{"compound": "hydrogen interstitial (H_i) in amorphous SnO2", "system": "156-atom sample no. 4", "method": "r2SCAN meta-GGA", "remark": "a learned potential made the glass; not checked against measurements; the RPA puts such levels lower in energy", "charge transition level ε(+1/-1) below the CBM using the lowest-energy site of each charge state (-1 state restricted to the hydride) [eV]": -1.33, "(+1/-1) charge transition level below the conduction band minimum, between the most stable site of each charge state [eV]": -0.71}
{"compound": "thermal ALD of NiSi on Ni/Si-terminated NiSi(010) (axes b < a < c) from NiCp2, then SiH2I2", "system": "doses: 10 Pa for 2 s then 100 Pa for 10 s, with 5 s purges", "method": "a mean-field microkinetic model on optB88-vdW//rev-vdW-DF2 (worse than guessing on published processes)", "remark": "this model missed its lab check; growth from the precursor alone may be false; the model has no sink for the precursor's carbon, so any that stays limits growth; some by-products' volatility is assumed; self-limited growth, off the film's composition, with solid SiC favoured", "net growth per cycle of nickel at a deposition temperature of 400 °C [atoms/nm²]": 3.1, "net growth per cycle of silicon at a deposition temperature of 400 °C [atoms/nm²]": 5.8}
{"compound": "zircon-type ZrSiO4", "system": "substitutional N on the O site, charge +2, spin 1/2, about C1 symmetry, nucleus: O with 1 Si at 1.60 Å and 2 Zr at 2.15 to 2.35 Å, 2.5 Å from the atom with the most spin", "method": "DD-PBE0 on HSE06 geometries", "remark": "a lower, rearranged state exists", "Fermi contact hyperfine coupling a_iso of ¹⁷O [MHz]": -5.85, "uniaxial hyperfine constant b of the oxygen-17 nucleus (A∥ = a + 2b) [MHz]": -8.17, "CQ(¹⁷O) [MHz]": -2.96, "∫(ρ↑ − ρ↓) dV over the atom's Voronoi cell [electrons]": 0.045}
{"compound": "F- and NH-containing amorphous Si3N4 after atomic rearrangement", "system": "one impact of a neutral 5 eV O atom, incident along the normal, aimed at a point 0.1 Å from the highest Si atom, on a line that passes 0.69 Å from F 0.6 Å above the top and 0.10 Å from Si 0.8 Å below the top, slab at 0 K, at the moment of the greatest force on the projectile", "method": "r2SCAN meta-GGA", "remark": "not checked against measurements; one trajectory, not a mean; a learned potential made the glass", "E_pot relative to the resting slab plus the isolated projectile [eV]": 2.13}
{"compound": "ceria (CeO2)", "space_group": "Fm-3m", "system": "O vacancy defect, net spin 1 μB at charge +1 and 2 μB at charge 0", "method": "DD-r²SCAN", "generalized coordinate change ΔQ, charge states +1/0 [amu^½ Å]": 1.12, "largest single-atom relaxation between charge states +1 and 0 [Å]": 0.10}
{"compound": "MoP", "space_group": "P-6m2", "system": "free-standing 1.13 nm thick (11-20) film, 7 atomic layers, with 5.6 Cl atoms/nm² adsorbed in an ordered layer on the top face, 300 K, current along [0001]", "method": "PBEsol on rescaled r²SCAN geometries", "remark": "not checked against measurements; functionals differ widely on its moments; the adsorbed atoms are so close that they probably repel and overlap; for the clean film: very sensitive to the Fermi level", "ballistic conductance normalized to the clean-film value in the same crystallographic direction": 1.23}
{"compound": "Si(111), with one H on each top Si atom, then modified (added HF: 1.7 per nm²)", "system": "recoil ejection of F from the surface, kick along the outward normal to the F atom, which has 1 F-Si bond to the surface and lies 0.10 Å below the highest atom, 1.15 nm² cell at 0 K", "method": "r²SCAN molecular dynamics", "remark": "this method missed its lab check on differences between elements' cohesive energies; may be off, as the trajectory didn't conserve energy well; from the kinematics of one elastic head-on hit from behind, so not a sputtering threshold", "incident He ion energy Ei at which T_max reaches the recoil threshold [eV]": 7.40, "incident Ne ion energy Ei at which T_max reaches the recoil threshold [eV]": 4.26, "incident Ar ion energy Ei at which T_max reaches the recoil threshold [eV]": 4.87, "incident Kr ion energy Ei at which T_max reaches the recoil threshold [eV]": 7.06, "incident Xe ion energy Ei at which T_max reaches the recoil threshold [eV]": 9.63, "lowest primary electron energy able to impart the threshold recoil [keV]": 35.6}
{"compound": "cleavage of SiH3CH3* into SiH2CH3* + H* on a δ-Ni2Si(100) slab (cell axes b < a < c) terminated by Ni and pre-covered by 13.4 Si per nm²", "system": "1.05 nm² cell", "method": "harmonic transition-state theory on RPBE//rev-vdW-DF2", "remark": "the surface itself rearranges; the reactant is unbound in this method, so this means little", "200 °C forward rate constant, log10(k/s⁻¹)": 5.1, "300 °C forward rate constant, log10(k/s⁻¹)": 6.2, "400 °C forward rate constant, log10(k/s⁻¹)": 7.0}
{"compound": "ZB gallium arsenide", "system": "complex of H in an interstitial position and substitutional Se on the As site, charge +1, spin 1/2, about C3v symmetry, nucleus: Ga with 4 As at 2.44 to 2.45 Å, 6.82 Å from the atom with the most spin, mean of 3 alike", "method": "PBEsol on HSE06 geometries", "remark": "this charge is never the stable one", "∫(ρ↑ − ρ↓) dV over the atom's Voronoi cell [electrons]": 0.014}
{"compound": "gaseous Hf(allyl)(NMe2)3⁻", "system": "doublet, anion of: (allyl)tris(dimethylamido)hafnium", "method": "ωB97X-D3(BJ)", "center-to-ligand d_min(Hf–C) [Å]": 2.338, "largest Hf–C separation between centre and ligand [Å]": 2.413, "center-to-ligand d_min(Hf–N) [Å]": 2.096, "largest Hf–N separation between centre and ligand [Å]": 2.146, "min ∠N-Hf-N [deg]": 97, "widest N–Hf–N angle [deg]": 109}
{"compound": "AB-type thermal ALD of Rh on Rh(100) (A = [RhCl(CO)2]2, B = O3)", "system": "doses: 10 Pa for 2 s then 100 Pa for 10 s, with 5 s purges", "method": "a mean-field microkinetic model on optB88-vdW//rev-vdW-DF2 (worse than guessing on published processes)", "remark": "this model missed its lab check; the model has no sink for the precursor's carbon, so any that stays limits growth; saturation is unsure, as dense layers rebuild the surface; unlimited, CVD-like growth from an endless supply of gas", "net growth per cycle of rhodium at a deposition temperature of 300 °C [atoms/nm²]": 70, "net growth per cycle of rhodium at a deposition temperature of 400 °C [atoms/nm²]": 1900}
{"compound": "the reaction SiH3N(CH3)2* → N(CH3)2* + SiH3* on Si-terminated TaSi2(10-12) precovered with 7.9 Br per nm²", "system": "1.53 nm² cell", "method": "r²SCAN+rVV10//rev-vdW-DF2", "remark": "the same calculation in rev-vdW-DF2 missed its lab check on clean surfaces' barriers; the layer has a lower arrangement that the search missed; the saddle has no imaginary mode on a rigid slab; the surface itself rearranges; the layer rearranges into a higher form than its reference, and a lower one may exist; may include a further rebuilding of the surface; a lower path, on which other bonds change too, may exist; it binds differently on the clean surface", "transition-state energy relative to that on the clean surface, both referenced to the gas phase [eV]": 4.71}
{"compound": "In-Zn-O in the amorphous phase (In:Zn at. ratio 1:3)", "system": "O atom (bonded to 1 In and 3 Zn; 3.07 Å from the defect) at an O vacancy with one H 3.0 Å away (charge -1; as H on metal; the missing O was bonded to 1 In and 3 Zn; the metals nearest to the vacant site are Zn at 1.4 Å, Zn at 1.5 Å, In at 2.1 Å, Zn at 2.5 Å and Zn at 3.2 Å)", "method": "r2SCAN meta-GGA", "remark": "not checked against measurements; a learned potential made the glass; it may ionize in a larger cell; metals trap two of the electrons, and in HSE06 such forms are almost never as stable as charge +1; without the cell's charged background, about 0.2 eV higher per unit of positive charge; with the core hole its sign may differ", "initial-state O 1s core-level binding energy shift relative to the O average in the defect-free film [eV]": 0.21, "initial-state ΔBE(O 1s) vs. the same atom without the defect [eV]": -0.07}
{"compound": "wurtzite ZnO", "space_group": "P63mc", "system": "Na on Zn's site next to S on O's site, charge +1, atom: Na with 5 O at 2.16 to 2.72 Å, 3 Zn at 2.61 to 2.79 Å and 1 S at 2.68 Å, part of the defect", "method": "HSE06 ΔSCF on r²SCAN geometries", "remark": "such values missed their lab check, which had only other elements", "Na 1s BE shift referenced to the sodium-on-zinc defect with charge -1 [eV]": 1.77}
{"compound": "wurtzite aluminum nitride", "space_group": "P63mc", "system": "complex of H in an interstitial position and substitutional B on the Al site, charge 0, spin 1/2, about Cs symmetry, nucleus: Al with 4 N at 1.87 to 1.93 Å, 3.1 Å from the atom with the most spin, mean of 2 alike", "method": "PBEsol on HSE06 geometries", "remark": "this charge is never the stable one; the isotropic part lacks core polarization", "²⁷Al isotropic hyperfine coupling constant [MHz]": 16.4, "axial part b of the aluminum-27 hyperfine interaction (A∥ = A_iso + 2b) [MHz]": 1.08}
{"compound": "reaction Ir(cod)(Cp)* + O* → Ir(cyclo[CCHCHCHCH])(cod)* + OH* on Ir(211) precovered with 7.7 O per nm²", "system": "1.82 nm² cell, cod: 1,5-cyclooctadiene", "method": "harmonic transition-state theory on RPBE//rev-vdW-DF2", "remark": "the barrier may be too low, as DFT didn't follow the whole path; may be too fast, as any rise to the separated fragments isn't counted", "log10 of the forward rate constant in site⁻¹ s⁻¹ at 200 °C and unit coverages": 5.3, "log10 of the forward rate constant in site⁻¹ s⁻¹ at 300 °C and unit coverages": 6.6, "log10 of the forward rate constant in site⁻¹ s⁻¹ at 400 °C and unit coverages": 7.6}
{"compound": "the aqueous cleavage of the Sn-O bond of SnF3-OSi(OH)3 (a cluster model of a silicate of Sn) by HF2⁻", "system": "3 further explicit waters, etchant at 1 mol/L, a path on which the metal first binds the new group", "method": "PBE0-D3(BJ)/SMD//B3LYP-D4", "remark": "this method missed its lab check; the change with temperature is unreliable; the metal has fewer neighbors than in many solids, so may react far more easily than its film; the metal may hold too few waters; ωB97M-V's barriers on metals are below measured ones; forms with a further bridge, which can be much lower, were left out", "log10 of the Eyring rate constant per bond (s⁻¹) at 80 °C and 1 M etchant": 3.8}
{"compound": "Ga-Zn-O in the amorphous phase (Ga:Zn at. ratio 1:5)", "system": "Zn atom (neighbours O at 1.92, 1.94, 1.96 and 2.05 Å; nearest metal Ga at 2.73 Å), defect-free, quenched sample 6", "method": "r2SCAN meta-GGA", "remark": "not checked against measurements; a learned potential made the glass", "initial-state Zn 1s core-level binding energy shift relative to the Zn average in the defect-free film [eV]": 0.15}
{"compound": "α-alumina", "space_group": "R-3c", "system": "substitutional W on the Al site, net spin 2 μB at charge +1 and 3 μB at charge 0", "method": "r2SCAN meta-GGA", "remark": "a lower state was found; such barriers missed their lab check, and real ones can be far lower", "classical electron-capture energy barrier from the crossing of the configuration-coordinate curves, initial charge +1 [eV]": 1.45, "electron capture barrier from Marcus theory (initial charge state +1) [eV]": 1.46, "ΔEb for hole capture, q = 0 (classical, from potential energy curves along the configuration coordinate) [eV]": 1.55, "Marcus barrier height for hole trapping at the defect with charge 0 [eV]": 1.44}
{"compound": "4H-silicon carbide", "system": "substitutional Ru on the Si site, on the hexagonal site of Si, net spin 0 μB at charge 0 and 1 μB at charge -1", "method": "HISS", "remark": "such values missed their lab check", "vertical emission energy for radiative electron capture at charge state 0 [eV]": 0.36, "vertical excitation energy from the defect level to the CBM, initial charge state -1 [eV]": 1.03, "Eem for hole capture at q = -1 (vertical, if radiative) [eV]": 2.65, "vertical photoionization energy for hole emission from charge state 0 [eV]": 3.33}
{"compound": "anatase-based superlattice with TiO2 and ZrO2 layers parallel to the (001) plane", "system": "2 and 1 cation planes in turn, stress-free, space group C2/c, the ideal anatase cell's axes a ≤ b", "method": "PBEsol on r²SCAN+rVV10 geometries", "remark": "not checked against measurements", "mean Z*aa(O) [e]": -2.93, "average Born dynamical charge of O along b [e]": -2.93, "average dynamical effective charge of oxygen in the c direction [e]": -2.69}
{"compound": "SiCl4 adsorbed on Si-terminated CoSi2(111) precovered with 2.7 Me-amd per nm²", "system": "1.49 nm² cell, Me-amd: N,N'-dimethylacetamidinate", "method": "r²SCAN+rVV10//rev-vdW-DF2", "remark": "the same calculation in rev-vdW-DF2 missed its lab check on clean surfaces; the layer has a lower arrangement that the search missed; the clean surface's cell may differ in width", "E_ads − E_ads(clean surface), positive if weaker [eV]": -0.18}
{"compound": "SiO2(101) surface (α-cristobalite) bearing 4.9 OH/nm² as single silanols", "system": "reaction O-H* + CoCp(CO)2 → O-Co(CO)2* + CpH (first ligand exchange), 1.63 nm² cell", "method": "ωB97M-V//r²SCAN+rVV10", "remark": "not checked against measurements", "E_ads before reaction (negative = bound) [eV]": -0.74, "energy change on going from the separated reactants to the separated products [eV]": 0.84, "reaction energy at the most stable site found, from separated reactants to separated products [eV]": 0.40, "reaction energy from separated reactants to adsorbed products, before desorption [eV]": 0.49, "energy required to desorb the gaseous product [eV]": 0.35}
{"compound": "monoclinic HfO2(001) slab confined between the (001) faces of two Ti3AlC electrodes", "system": "C atom (bonded to 6 Ti at 2.02 to 2.10 Å; 2.9 Å from the defect's centre; 2.0 Å into the electrode from the electrode's other outer plane) at interstitial H (4.1 Å into the electrode from the electrode's outer plane) in a stack", "method": "r2SCAN meta-GGA", "remark": "one small model of the interface; the stack's own moments are left out", "ground-state atoms-in-molecules (AIM) charge on C [e]": -2.29}